Task: estimate the r2SCAN meta-GGA result for Ba$_{2}$Au$_{3}$InSn$_{4}$ (P-4m2).
Answer: CIE L* 79, CIELAB a* 0.00, b* 2 and chroma C* 2

Task: estimate the r2SCAN meta-GGA result for Sr$_{3}$Pt$_{8}$Ga (R3m).
Answer: CIE L* 79, CIELAB a* -1, b* 3 and chroma C* 3

Task: estimate the r2SCAN meta-GGA result for Sr$_{7}$La (Fm-3m).
Answer: CIE L* 83, CIELAB a* -1, b* 2 and chroma C* 2

Q: What does r2SCAN meta-GGA give for MgIn$_{2}$Ga$_{6}$ (P6/mmm)?
A: The CIE L* is 89, the CIELAB a* is 3, the b* is -2 and the chroma C* is 3.

Q: What does r2SCAN meta-GGA give for V$_{6}$InGa (Pm-3)?
A: The CIE L* is 80, the CIELAB a* is -3, the b* is 2 and the chroma C* is 3.

Task: estimate the r2SCAN meta-GGA result for La$_{2}$Pd$_{4}$InP$_{3}$ (P-4m2).
Answer: CIE L* 73, CIELAB a* -5, b* 3 and chroma C* 5

Task: estimate the r2SCAN+rVV10 result for ZnInBi (F-43m).
Answer: CIE L* 89, CIELAB a* -6, b* 8 and chroma C* 10

Q: What does r2SCAN meta-GGA give for LaPtGe (P-6m2)?
A: The CIE L* is 71, the CIELAB a* is 12, the b* is 12 and the chroma C* is 17.

Q: What does r2SCAN+rVV10 give for Y$_{2}$Se (Cmcm)?
A: The CIE L* is 68, the CIELAB a* is -2, the b* is 7 and the chroma C* is 7.

Task: estimate the r2SCAN meta-GGA result for Gd$_{2}$IrPb (P4/mmm).
Answer: CIE L* 79, CIELAB a* -1, b* 5 and chroma C* 5

Q: What does r2SCAN meta-GGA give for YSn$_{3}$ (Amm2)?
A: The CIE L* is 86, the CIELAB a* is -1, the b* is 1 and the chroma C* is 2.

Q: What does r2SCAN meta-GGA give for AgAu4Al (Cmmm)?
A: The CIE L* is 89, the CIELAB a* is -1, the b* is 13 and the chroma C* is 13.

Task: estimate the r2SCAN meta-GGA result for Ag4Au3Sn (Immm).
Answer: CIE L* 91, CIELAB a* -2, b* 15 and chroma C* 15

Task: estimate the r2SCAN meta-GGA result for La$_{2}$Pd$_{9}$Ag (P4/mmm).
Answer: CIE L* 74, CIELAB a* 0.00, b* -3 and chroma C* 3

Task: estimate the r2SCAN meta-GGA result for Sc$_{2}$MnAl$_{3}$ (P6$_{3}$/mmc).
Answer: CIE L* 79, CIELAB a* 0.00, b* 4 and chroma C* 4

Q: What does r2SCAN meta-GGA give for LaY$_{2}$Cu$_{2}$ (P4/mbm)?
A: The CIE L* is 83, the CIELAB a* is 0.00, the b* is 12 and the chroma C* is 12.

Task: estimate the r2SCAN meta-GGA result for orthorhombic dinickel silicide.
Answer: CIE L* 77, CIELAB a* 1, b* 5 and chroma C* 5

Q: What does r2SCAN meta-GGA give for CaNbGe (P4/nmm)?
A: The CIE L* is 74, the CIELAB a* is 4, the b* is -7 and the chroma C* is 8.

Task: estimate the r2SCAN meta-GGA result for ThRh$_{2}$B$_{2}$C (I4/mmm).
Answer: CIE L* 76, CIELAB a* 0.00, b* -1 and chroma C* 1

Task: estimate the r2SCAN meta-GGA result for Er$_{7}$Ni$_{2}$Te$_{2}$ (Imm2).
Answer: CIE L* 71, CIELAB a* 3, b* 1 and chroma C* 3

Task: estimate the r2SCAN meta-GGA result for Y4AgZn3 (P4/mmm).
Answer: CIE L* 74, CIELAB a* 1, b* 3 and chroma C* 3

Q: What does r2SCAN meta-GGA give for Hf2TiNi4Si4 (Immm)?
A: The CIE L* is 76, the CIELAB a* is 0.00, the b* is 6 and the chroma C* is 6.

Task: estimate the r2SCAN meta-GGA result for CrCo$_{5}$Ga$_{4}$ (P4/mmm).
Answer: CIE L* 75, CIELAB a* -1, b* -1 and chroma C* 1

Q: What does r2SCAN meta-GGA give for Hf$_{3}$Pt$_{12}$Ga (P4/mmm)?
A: The CIE L* is 81, the CIELAB a* is 4, the b* is -1 and the chroma C* is 4.